Simulation summary

We ran r²SCAN on Au3 In2 Sn1 (space group P2_1/m, #11) and found that its near-Fermi-level density of states (DOS, window half-width ≈ 0.4 eV) is 0.305 states/eV per atom.
When Bi3 Pd8 Sb1 Sr4 (space group Fmm2, #42) is calculated with HSE06 (remark: doubtful: it includes the strain energy of another functional's geometry), the ΔE_mix vs. Pmmn SrPd2Bi and Pmmn SrPd2Sb is -1.230 meV per atom.